Simulation summary

Formula & Space group & Method & Result \\
\hline
Ga$_{3}$SiCN$_{3}$ & Pmn2$_{1}$ & r²SCAN & hydrostatic piezoelectric charge coefficient 0.27 pC/N; minimum principal piezoelectric strain coefficient for a field along the polar axis -1.1 pC/N; maximum shear-mode piezoelectric charge coefficient 2.7 pC/N; highest piezoelectric coupling k² for thickness-shear vibration 1.3 % \\
Ga(IO$_{3}$)$_{3}$ & P6$_{3}$ & r²SCAN & hydrostatic piezoelectric charge coefficient 32.39 pC/N; maximum shear-mode piezoelectric charge coefficient 39.6 pC/N; highest piezoelectric coupling k² for thickness-shear vibration 31.8 % \\
zinc-blende MgSe & F$\bar{4}$3m & r²SCAN & hydrostatic piezoelectric charge coefficient 0.0 pC/N; maximum shear-mode piezoelectric charge coefficient 8.4 pC/N; highest piezoelectric coupling k² for thickness-shear vibration 3.0 %; piezoelectric sensing figure of merit of a clamped film 3.7 GV/m \\
Mg$_{3}$ZnTe$_{4}$ & P$\bar{4}$3m & r2SCAN+rVV10 & hydrostatic piezoelectric charge coefficient 0.0 pC/N; maximum shear-mode piezoelectric charge coefficient 4.94 pC/N; highest piezoelectric coupling k² for thickness-shear vibration 0.7 % \\
MgGa$_{2}$SnN$_{4}$ & Pmn2$_{1}$ & r²SCAN & hydrostatic piezoelectric charge coefficient 0.3 pC/N; minimum principal piezoelectric strain coefficient for a field along the polar axis -2.6 pC/N; maximum shear-mode piezoelectric charge coefficient 7.0 pC/N; highest piezoelectric coupling k² for thickness-shear vibration 4.9 % \\
B4 ZnO & - & r²SCAN & hydrostatic piezoelectric charge coefficient 0.1 pC/N; minimum principal piezoelectric strain coefficient for a field along the polar axis -5.9 pC/N; maximum shear-mode piezoelectric charge coefficient 16.7 pC/N; highest piezoelectric coupling k² for thickness-shear vibration 14.4 % \\
ScSbO3 & R3m & r²SCAN & hydrostatic piezoelectric charge coefficient 9.4 pC/N; minimum principal piezoelectric strain coefficient for a field along the polar axis 2.4 pC/N; maximum shear-mode piezoelectric charge coefficient 50.8 pC/N; highest piezoelectric coupling k² for thickness-shear vibration 31.5 % \\